Calculated properties

Compound & Functional & Shortest adsorbate-to-substrate C–Ir bond distance [angstrom] & Shortest adsorbate-to-substrate N–Ir bond distance [angstrom] & d_C–H of the adsorbed species [angstrom] & d_C–N of the adsorbed species [angstrom] \\
\hline
HCN on Ir(211) & rev-vdW-DF2 & 2.00 & 1.92 & 1.09 & 1.26 \\